First-principles data

| Compound | Space group | Case | Theory | Remark | Result |
|---|---|---|---|---|---|
| Nb3Si2 | P4/mbm, #127 | substitutional manganese impurity at the silicon site (Mn_{Si}), 1 out of 12 | DFT-PBEsol | - | density of states within about 0.4 eV of the Fermi energy 0.555 states/eV per atom; spin polarisation in the vicinity of the Fermi level -1.81 %; cell spin magnetic moment 0.778 μ_B; maximum site-projected spin moment 0.766 μ_B |
| cubic TiC | - | substitutional chlorine impurity at the carbon site (Cl_{C}), 1 out of 27 | r2SCAN+D3(BJ)-ATM | - | density of states within about 0.4 eV of the Fermi energy 0.182 states/eV per atom |
| CoS | P-3m1, #164 | substitutional nickel impurity at the cobalt site (Ni_{Co}), 1 out of 18 | AM05 | - | density of states within about 0.4 eV of the Fermi energy 0.879 states/eV per atom |
| Sc3Sb2Te | C2/m | - | DFT-HSE06 | - | density of states within about 0.4 eV of the Fermi energy 0.320 states/eV per atom |
| Hf3NbAl8 | R3m | neutral Al vacancy (site 2 of 4), 48-atom cell | DFT-PBEsol | - | density of states within about 0.4 eV of the Fermi energy 0.374 states/eV per atom |
| ordered PtSe1.6Te0.4 | P-3m1, #164 | - | r2SCAN+D3(BJ) | - | density of states within about 0.4 eV of the Fermi energy 0.279 states/eV per atom |
| Mo4Co3 | Cmmm | neutral Co-on-Mo antisite (14-fold site), 28-atom cell | DFT-HSE06 | - | density of states within about 0.4 eV of the Fermi energy 0.551 states/eV per atom; spin polarisation in the vicinity of the Fermi level 2.33 %; cell spin magnetic moment 27.37 μ_B; maximum site-projected spin moment 2.087 μ_B |
| φ-AgIn2 | I4/mcm, #140 | substitutional cadmium impurity at the silver site (Cd_{Ag}), 1 out of 8 | DFT-HSE06 | - | density of states within about 0.4 eV of the Fermi energy 0.346 states/eV per atom |
| BaLa8Ir4 | P-1, #2 | - | BEEF-vdW | - | density of states within about 0.4 eV of the Fermi energy 0.958 states/eV per atom |
| LaScC | Pmmn, #59 | substitutional strontium impurity at the lanthanum site (Sr_{La}), 1 out of 12 | AM05 | - | density of states within about 0.4 eV of the Fermi energy 0.934 states/eV per atom |
| Nb7Rh | R-3m, #166 | neutral hydrogen at an interstitial site (H_{i}), 32-atom supercell | r2SCAN+SOC | - | density of states within about 0.4 eV of the Fermi energy 0.799 states/eV per atom |
| Zr3ScIr6In4 | Pm, #6 | - | DFT-r2SCAN | - | density of states within about 0.4 eV of the Fermi energy 0.545 states/eV per atom; energy relative to the composition-weighted average of Sc2Ir3In2 and Zr2Ir3In2 in their R3m forms 2.807 meV/atom |
| HfRhNi2 | P4/mmm, #123 | neutral rhodium vacancy defect (Vac_{Rh}), 32-atom supercell | optPBE-vdW | - | density of states within about 0.4 eV of the Fermi energy 0.830 states/eV per atom; spin polarisation in the vicinity of the Fermi level -7.87 %; cell spin magnetic moment 1.603 μ_B; maximum site-projected spin moment 0.101 μ_B |
| Hf3V2Se9Te | P3m1, #156 | substitutional gallium impurity at the vanadium site (Ga_{V}) (next to 6 Se), 1 out of 6 | DFT-r2SCAN | - | density of states within about 0.4 eV of the Fermi energy 0.256 states/eV per atom; spin polarisation in the vicinity of the Fermi level 65.49 %; cell spin magnetic moment 4.492 μ_B; maximum site-projected spin moment 1.513 μ_B |
| V3C | Pmmn, #59 | neutral carbon self-interstitial (C_{i}), 32-atom supercell | DFT-r2SCAN | - | density of states within about 0.4 eV of the Fermi energy 0.565 states/eV per atom |
| TiCoSn | Pnma | - | DFT (LDA) | - | density of states within about 0.4 eV of the Fermi energy 0.603 states/eV per atom |
| ScHf6N8 | Fm-3m, #225 | neutral nitrogen vacancy defect (Vac_{N}) (5-fold site), 60-atom supercell | OFR2 | - | density of states within about 0.4 eV of the Fermi energy 0.180 states/eV per atom |
| ordered Hf1.5Zr0.5BiP | P3m1, #156 | substitutional tantalum impurity at the zirconium site (Ta_{Zr}), 1 out of 4 | rev-vdW-DF2 | - | density of states within about 0.4 eV of the Fermi energy 0.288 states/eV per atom |
| Sc4As3Se | Cmmm | - | r2SCAN+D3(BJ)-ATM | - | density of states within about 0.4 eV of the Fermi energy 0.263 states/eV per atom |
| ZrNb3CN3 | P3m1, #156 | - | HSE03 | - | density of states within about 0.4 eV of the Fermi energy 0.335 states/eV per atom |
| Ta3Nb4N7 | Amm2, #38 | substitutional hafnium impurity at the niobium site (Hf_{Nb}) (site 4 of 4), 12.5% Hf substitution | DFT-r2SCAN | - | density of states within about 0.4 eV of the Fermi energy 0.205 states/eV per atom |
| Ta3Nb8 | C2/m | Hf substituting for Ta (site 1 of 2), 11.1% Hf | r2SCAN+SOC | - | density of states within about 0.4 eV of the Fermi energy 1.347 states/eV per atom |
| PtPdAuBi | F-43m, #216 | substitutional lead impurity at the bismuth site (Pb_{Bi}), 1 out of 8 | DFT (LDA) | doubtful | density of states within about 0.4 eV of the Fermi energy 0.430 states/eV per atom |
| Hf2GaN | R-3m, #166 | substitutional lead impurity at the hafnium site (Pb_{Hf}), 1 out of 14 | DFT-PBEsol | - | density of states within about 0.4 eV of the Fermi energy 0.361 states/eV per atom |
| Ta4Nb2VC7 | R3m, #160 | substitutional tin impurity at the tantalum site (Sn_{Ta}) (site 3 of 4), 8.33% Sn substitution | DFT-PBEsol | - | density of states within about 0.4 eV of the Fermi energy 0.359 states/eV per atom |
| Ag8CuIn5 | P3m1 | Zn substituting for Ag (site 6 of 8), 12.5% Zn | DFT-r2SCAN | - | density of states within about 0.4 eV of the Fermi energy 0.319 states/eV per atom |
| ordered HfGa0.5Al1.5 | R-3m, #166 | substitutional zirconium impurity at the hafnium site (Zr_{Hf}), 1 out of 8 | DFT (LDA) | - | density of states within about 0.4 eV of the Fermi energy 0.371 states/eV per atom |
| La2PtSi | P21/m, #11 | - | DFT-PBEsol | - | density of states within about 0.4 eV of the Fermi energy 0.830 states/eV per atom; Voigt–Reuss–Hill shear modulus 18.91 GPa; VRH Young's modulus 52.48 GPa; highest Γ-point phonon frequency of the simulation cell 289.7 cm^-1; ν (Hill average) 0.387; aggregate compressional wave velocity VP 3.502 km s⁻¹ |
| Pd2Ni2AgIn5 | P3m1, #156 | - | DFT-r2SCAN | - | density of states within about 0.4 eV of the Fermi energy 0.410 states/eV per atom |
| ordered Ba2C2Br0.5Cl0.5 | C2, #5 | - | DFT-r2SCAN | doubtful: the average over energy may be far from the value at the Fermi level itself, and can even change the other way | density of states within about 0.4 eV of the Fermi energy 0.364 states/eV per atom |
| Sr3Ni4Sb4 | I-42m | Ca substituting for Sr, 1 in 9 | DFT-r2SCAN | - | density of states within about 0.4 eV of the Fermi energy 0.616 states/eV per atom |
| ordered Hf1.75Ti0.25Ir | Cm, #8 | close dopant pair | DFT-HSE06 | - | density of states within about 0.4 eV of the Fermi energy 0.272 states/eV per atom |